DFT results

- Tl6WO12 [R-3, No. 148]: DFT-HSE06 (remark: doubtful: it includes the strain energy of another functional's geometry) ΔHf -0.90 eV/atom
- LiSnP [R-3m, No. 166]: SevenNet-0 (machine-learned potential) ΔHf -0.39 eV/atom
- SrV2PdS8 [P-3, No. 147]: DFT-PBEsol ΔHf -0.71 eV/atom
- ordered Co2Ga0.5Al0.5Sn [Pmmm, No. 47]: PET-OMat-S (machine-learned potential) ΔHf -0.11 eV/atom
- Be3HgTe4 [P-43m, No. 215]: DFT (LDA) (remark: doubtful: it includes the strain energy of another functional's geometry) ΔHf -0.24 eV/atom
- Cu2SnSSe2 [Cmc21, No. 36]: TM (remark: doubtful: it includes the strain energy of another functional's geometry) ΔHf -0.22 eV/atom
- Sn3Si [Pmma]: DFT-HSE06 ΔHf 0.11 eV/atom
- Ba2PbSrO4 [Cmmm]: optB88-vdW ΔHf -2.69 eV/atom
- NaMgAs [P-6m2]: PET-MAD-S 1.6 (machine-learned potential) ΔHf -0.59 eV/atom
- RbKLiTiOF5 [Imm2]: SevenNet-l3i5 (machine-learned potential) ΔHf -3.09 eV/atom
- Cs2AgPBr6 [Fm-3m]: AM05 (remark: doubtful: it includes the strain energy of another functional's geometry) ΔHf -0.97 eV/atom
- FeRh3AlGa [I4/mmm, No. 139]: DFT-HSE06 ΔHf -0.95 eV/atom
- ZrNb2CN2 [I4/mmm, No. 139]: GAM ΔHf -0.36 eV/atom
- Nb3TiRh2 [P4mm, No. 99]: DFT-r2SCAN ΔHf -0.35 eV/atom
- RbBeSb [P-6m2, No. 187]: rSCAN (remark: doubtful: it includes the strain energy of another functional's geometry) ΔHf -0.33 eV/atom
- ordered LiSr0.5Ca0.5Bi [P-3m1, No. 164]: DFT-r2SCAN ΔHf -0.98 eV/atom
- SnCSi [Imm2]: SevenNet-l3i5 (machine-learned potential) ΔHf 0.54 eV/atom
- ordered In0.4Sc0.4Al0.2N [R3m, No. 160]: PET-OMat-S (machine-learned potential) ΔHf -0.86 eV/atom
- PbP2O6 [C2/m, No. 12]: DFT-PBEsol ΔHf -1.87 eV/atom
- ordered Al0.5Ga0.5N [Cmmm, No. 65]: DFT-HSE06 ΔHf -0.99 eV/atom
- ScTaP2 [R-3m, No. 166]: DFT-PBEsol ΔHf -1.12 eV/atom
- Zr4AuSnC2 [P-6m2, No. 187]: DFT-HSE06 (remark: doubtful: it includes the strain energy of another functional's geometry) ΔHf -0.84 eV/atom
- ordered K0.5Rb0.5IO3 [Pm, No. 6]: DFT-PBEsol ΔHf -1.06 eV/atom
- Nb3W5 [Pmm2, No. 25]: BLYP (remark: doubtful: it includes the strain energy of another functional's geometry) ΔHf 0.09 eV/atom
- Al5NAs3Sb [Cm, No. 8]: SevenNet-l3i5 (machine-learned potential) ΔHf -0.41 eV/atom
- Y3Sc2AlN6 [P3m1, No. 156]: DFT-PBEsol ΔHf -1.71 eV/atom
- Hf3NbCN2 [I4mm]: SG4 ΔHf -1.27 eV/atom
- Ni2Ga2Ge [P-3m1, No. 164]: DFT-HSE06 (remark: doubtful: it includes the strain energy of another functional's geometry) ΔHf -0.37 eV/atom
- KCoTe2 [R3m, No. 160]: mBEEF ΔHf -0.56 eV/atom
- InB3N2As2 [P3m1, No. 156]: DFT-HSE06 ΔHf 0.18 eV/atom
- Mg3Te2Cl2 [I213]: mBEEF ΔHf -1.35 eV/atom
- Rb2CaBr2I2 [I4/mmm, No. 139]: r²SCAN+D3(BJ) ΔHf -2.19 eV/atom